First-principles data

1. SiOCH, modeled as methylated amorphous SiO₂ with 2.8 Si-CH₃ and 1.4 OH per nm², bis(ethylcyclopentadienyl)ruthenium adsorbed, 1.45 nm² periodic slab model: r²SCAN+rVV10 (remark: not checked against measurements; one patch of a glass that a learned potential made; the slab may have a lower form) molecular adsorption energy (negative if bound) -0.84 eV
2. pristine W(110), dichlorobis(cyclopentadienyl)hafnium adsorbed on a full inhibitor layer of butanethiol (bound by BuSH → C4H9* + S* + ½ H2; 2.7 per nm²), 1.48 nm² periodic slab model: r²SCAN+rVV10 (remark: not checked against measurements) molecular adsorption energy (negative if bound) -0.90 eV
3. clean TiN (100) facet, bis(ethylcyclopentadienyl)ruthenium adsorbed on a full inhibitor layer of chlorotrimethylsilane (bound by SiMe3Cl → SiC3H9* + Cl*; 2.2 per nm²), 1.78 nm² periodic slab model: optB88-vdW//r²SCAN+rVV10 (remark: not checked against measurements) molecular adsorption energy (negative if bound) -1.00 eV
4. amorphous Si3N4 with 4.3 NH2 and 4.3 NH per nm², MoO2Br2 adsorbed on a full inhibitor layer of acetic acid (bound by AcOH + NH2* → C2H3O2* + NH3; 4.3 per nm²), 1.16 nm² cell: r²SCAN+rVV10 (remark: not checked against measurements; one patch of a glass that a learned potential made; the slab has a lower form) molecular adsorption energy (negative if bound) -0.98 eV
5. amorphous Al₂O₃ surface with an OH density of 7.2 nm⁻², Mo(CO)6 adsorbed on a full inhibitor layer of butyl(dimethylamino)dimethylsilane (bound by SiMe2(nBu)(NMe2) + H* → SiC6H15* + C2H7N; 2.7 per nm²), less one molecule per cell,, 1.11 nm² periodic slab model: optB88-vdW//r²SCAN+rVV10 (remark: not checked against measurements; one patch of a glass that a learned potential made; the reference layer relaxed to a lower form; the slab has a lower form) molecular adsorption energy (negative if bound) -0.65 eV
6. amorphous HfO₂ surface with an OH density of 6.7 nm⁻², bis(cyclopentadienyl)dimethylhafnium adsorbed on a full inhibitor layer of acetic acid (bound by AcOH + OH* → C2H3O2* + H2O; 6.7 per nm²), less one molecule per cell,, 1.19 nm² periodic slab model: optB88-vdW//r²SCAN+rVV10 (remark: not checked against measurements; one patch of a glass that a learned potential made) molecular adsorption energy (negative if bound) -0.92 eV